gas-phase dissociative ionization e⁻ + Ru(C6H6)(C4H6) → Ru(C6H6) + 1,3-C4H6⁺ + 2 e⁻, ligand: butadiene; PBE0-D3(BJ)//ωB97X-D3(BJ) (remark: not checked against measurements); thermochemical threshold energy at 0 K: 12.16 eV
O⁻ + Rh(OH)⁺ ion-pair channel of gas-phase RhO(OH) under electron impact; B2GP-PLYP-D3(BJ)//ωB97X-D3(BJ) (remark: not checked against measurements; a ground state's spin is unsure); thermochemical threshold energy at 0 K: 11.38 eV
the gas-phase dissociative ionization e⁻ + SiBr3I → SiBr3 + I⁺ + 2 e⁻; CCSD(T)//ωB97X-D3(BJ) (remark: not checked against measurements); thermochemical threshold energy at 0 K: 13.18 eV
dissociative ionization of gaseous HfO by electron impact to give Hf + O⁺ + 2 e⁻; ωB97M-V//ωB97X-D3(BJ) (remark: not checked against measurements; includes a large, rough spin-orbit shift; an atom's spin-orbit lowering may be too small); thermochemical threshold energy at 0 K: 21.99 eV
neutral H-loss channel leading to rearranged CF₃CHOH⁻ in gas-phase DEA to CF₃CH₂OH, parent molecule: 2,2,2-trifluoroethanol; B2GP-PLYP-D3(BJ)//ωB97X-D3(BJ) (remark: not checked against measurements); thermochemical threshold energy at 0 K: 1.57 eV
loss of Br⁻ from CCl₂Br₂ on gas-phase electron attachment to leave neutral CCl₂Br; B2GP-PLYP-D3(BJ)//ωB97X-D3(BJ) (remark: not checked against measurements); thermochemical threshold energy at 0 K: -1.03 eV
the gas-phase dissociative ionization e⁻ + IrCp(NH3) → Ir(NH3)⁺ + Cp + 2 e⁻; PBE0-D3(BJ)//ωB97X-D3(BJ) (remark: not checked against measurements); thermochemical threshold energy at 0 K: 10.36 eV
gas-phase dissociative ionization e⁻ + TaF4(SMe) → TaF4 + SMe⁺ + 2 e⁻; PBE0-D3(BJ)//ωB97X-D3(BJ) (remark: not checked against measurements); thermochemical threshold energy at 0 K: 12.34 eV